Computed values

Formula & Space group & Functional & σ_abs/V for a small spherical nanoparticle in water at λ = 400–700 nm [μm²/μm³] & σ_abs/V for a small spherical nanoparticle in water at λ = 700–1350 nm [μm²/μm³] \\
\hline
V5Fe4Ru & P4/mmm & r2SCAN & 9.5 & 5.4 \\
Am2TiO4 (americium titanium oxide) & #139 & r2SCAN+U & 14 & 12 \\
Hf-Nb-Rh compound Hf6NbRh5 & #71 & r2SCAN & 16 & 4.6 \\
Cu-Zn-Ga compound Cu12Zn3Ga & #123 & r2SCAN & 27 & 0.74 \\
Ti2C & Pnma & r2SCAN & 13 & 7.5 \\
Ta-Fe-Ag compound TaFe4Ag & #216 & r2SCAN & 14 & 4.1 \\
Ta-Pd-Pt compound TaPd2Pt5 & #139 & r2SCAN & 12 & 2.7 \\
Ni4Cu2Si7 & C2/m & r2SCAN & 13 & 5.7 \\
Nb3Al2N (niobium aluminum nitride) & #213 & r2SCAN & 13 & 4.6 \\
Sc-Ta-Fe compound ScTaFe4 & #216 & r2SCAN & 12 & 3.5 \\
La-Zn-Al compound La6Zn5Al & #65 & r2SCAN & 18 & 4.5 \\
NbPtGe (niobium platinum germanide) & #62 & r2SCAN & 12 & 4.3 \\
Y-Ag-In compound Y3AgIn2 & #164 & r2SCAN & 16 & 4.9 \\
Cu3TiTe4 (copper titanium telluride) & #215 & r2SCAN+rVV10 & 12 & 3.9 \\
Nb2MnFe3 & P63/mmc & r2SCAN & 11 & 3.3 \\
La-Mg-Zn compound La2MgZn & #123 & r2SCAN & 20 & 4.8 \\